transition-state theory on optB88-vdW//r2SCAN+rVV10 run on bare C54 TiSi2(001) surface, reaction [C5H4N]* + Ru(tmm)(CO)3 → [C5H4N]Ru(tmm)(CO)2* + CO (Ru(tmm)(CO)3 = tricarbonyl(trimethylenemethane)ruthenium) at a full inhibitor layer of pyridine (bound by pyridine → C5H4N* + H*; 3.8 per nm²), 1.57 nm² slab cell, gas phase at 10 Pa (remark: not checked against measurements; from a constrained structure, not a true saddle; the slab has a lower form; with estimated vibrations) finished: lg(k/s⁻¹) for the reaction starting from the adsorbed state, 250 °C = -29.1
transition-state theory on optB88-vdW//r2SCAN+rVV10 run on bare (111) face of copper, reaction benzotriazole → C6H4N3* + H* (by C-H scission), 0.88 nm² slab cell, gas phase at 10 Pa (remark: r2SCAN+rVV10 missed its lab check on sticking probabilities; with estimated vibrations) finished: lg(k/s⁻¹) for the reaction starting from the adsorbed state, 250 °C = 2.7
transition-state theory on ωB97M-V//r2SCAN+rVV10 run on a-HfO2 with an OH site density of 6.7 sites/nm², reaction O-H* + Ru(C6H6)(chd) → O-Ru(chd)(C6H6·H)* (Ru(C6H6)(chd) = (benzene)(1,3-cyclohexadiene)ruthenium), 1.19 nm² slab cell, gas phase at 10 Pa (remark: r2SCAN+rVV10 missed its lab check on sticking probabilities; a lower path may exist; one patch of a glass that a learned potential made; with estimated vibrations) finished: lg(k/s⁻¹) for the reaction starting from the adsorbed state, 250 °C = -12.0
transition-state theory on optB88-vdW//r2SCAN+rVV10 run on bare (0001) face of ruthenium, reaction Hthd → thd* + H* (by O-H scission; Hthd = 2,2,6,6-tetramethyl-3,5-heptanedione (enol)), 1.57 nm² slab cell, gas phase at 10 Pa (remark: r2SCAN+rVV10 missed its lab check on sticking probabilities; with estimated vibrations) finished: lg(k/s⁻¹) for the reaction starting from the adsorbed state, 250 °C = 7.6
transition-state theory on rev-vdW-DF2//r2SCAN+rVV10 run on amorphous Si3N4 film surface with NH2 and NH site densities of 4.3 and 4.3 nm⁻², respectively, reaction Ru(dmbd)(CO)3 → RuC9H10O3(NH2)* (in which the surface's Si-N bond parts, with what it took from the surface in brackets; Ru(dmbd)(CO)3 = tricarbonyl(2,3-dimethylbutadiene)ruthenium), 1.16 nm² slab cell, gas phase at 10 Pa (remark: this method missed its lab check on sticking probabilities; its edge-sharing tetrahedra may be unusually reactive; one patch of a glass that a learned potential made; the slab has a lower form; with estimated vibrations) finished: lg(k/s⁻¹) for the reaction starting from the adsorbed state, 250 °C = -5.3
transition-state theory on optB88-vdW//r2SCAN+rVV10 run on amorphous MoO3 with 4.1 OH/nm² (model of the native oxide on Mo), reaction MoOF4 → MoOF3* + F*, 1.46 nm² slab cell, gas phase at 10 Pa (remark: r2SCAN+rVV10 missed its lab check on sticking probabilities; from a constrained structure, not a true saddle; one patch of a glass that a learned potential made; with estimated vibrations) finished: lg(k/s⁻¹) for the reaction starting from the adsorbed state, 250 °C = 1.6
transition-state theory on optB88-vdW//r2SCAN+rVV10 run on amorphous TiO2 with 4.1 OH per nm², reaction Ru(tmm)(CO)3 → Ru(tmm)(CO)2* + CO (Ru(tmm)(CO)3 = tricarbonyl(trimethylenemethane)ruthenium) at a full inhibitor layer of aniline (bound by aniline + OH* → C6H6N* + H2O; 2.7 per nm²), less one molecule per cell,, 1.46 nm² cell, gas at 10 Pa (remark: not checked against measurements; an unconfirmed saddle; one patch of a glass that a learned potential made; with estimated vibrations) finished: lg(k/s⁻¹) for the reaction starting from the adsorbed state, 250 °C = -1.1
transition-state theory on rev-vdW-DF2//r2SCAN+rVV10 run on bare TiN(100), reaction Ru(chd)(CO)3 → Ru(chd)(CO)2* + CO* (Ru(chd)(CO)3 = tricarbonyl(1,3-cyclohexadiene)ruthenium) at a full inhibitor layer of butylphosphonic acid (bound by BuPO3H2 → PC4H10O3* + ½ H2; 5.6 per nm²), 1.78 nm² cell, gas at 10 Pa (remark: not checked against measurements; a surface atom is drawn up, over an unknown barrier; from a constrained structure, not a true saddle; its electronic state is in doubt; with estimated vibrations) finished: lg(k/s⁻¹) for the reaction starting from the adsorbed state, 250 °C = -75.8
transition-state theory on optB88-vdW//r2SCAN+rVV10 run on bare (110) face of tungsten, reaction [I]* + Hf(NMe2)4 → NMe2* + [I]Hf(NMe2)3 (Hf(NMe2)4 = tetrakis(dimethylamido)hafnium) at a full inhibitor layer of iodoethane (bound by EtI → C2H4* + I* + ½ H2; 2.7 per nm²), 1.48 nm² slab cell, gas phase at 10 Pa (remark: not checked against measurements; an unconfirmed saddle; with estimated vibrations) finished: lg(k/s⁻¹) for the reaction starting from the adsorbed state, 250 °C = -6.3
transition-state theory on HSE06-D3(BJ)//r2SCAN+rVV10 run on amorphous Si2N2O slab bearing NH2 (1.7 nm⁻²), OH (3.4 nm⁻²) and NH (3.4 nm⁻²), reaction O-[C3H9Si]* + MoO2Cl2 → O-MoOCl2(O[C3H9Si])* at a full inhibitor layer of (dimethylamino)trimethylsilane (bound by SiMe3(NMe2) + H* → SiC3H9* + C2H7N; 2.5 per nm²), less one molecule per cell,, 1.18 nm² slab cell, gas phase at 10 Pa (remark: not checked against measurements; an unconfirmed saddle; its edge-sharing tetrahedra may be unusually reactive; one patch of a glass that a learned potential made; the slab has a lower form; with estimated vibrations) finished: lg(k/s⁻¹) for the reaction starting from the adsorbed state, 400 °C = -4.5
transition-state theory on HSE06-D3(BJ)//r2SCAN+rVV10 run on Cu2O(100) with 5.6 bridging OH per nm² (a model of copper's native oxide), reaction Ru(EtCp)(NC4H4) → C11H12NRu* + H* (by C-H scission; Ru(EtCp)(NC4H4) = (ethylcyclopentadienyl)(pyrrolyl)ruthenium), 1.43 nm² cell, gas at 10 Pa (remark: r2SCAN+rVV10 missed its lab check on sticking probabilities; with estimated vibrations) finished: lg(k/s⁻¹) for the reaction starting from the adsorbed state, 250 °C = -3.1
transition-state theory on ωB97M-V//r2SCAN+rVV10 run on a-Ta2O5 with an OH site density of 4.7 sites/nm², reaction BuSH → SBu* + H* (by S-H scission; BuSH = butanethiol), 1.27 nm² slab cell, gas phase at 10 Pa (remark: r2SCAN+rVV10 missed its lab check on sticking probabilities; one patch of a glass that a learned potential made; the slab has a lower form; with estimated vibrations) finished: lg(k/s⁻¹) for the reaction starting from the adsorbed state, 250 °C = 3.8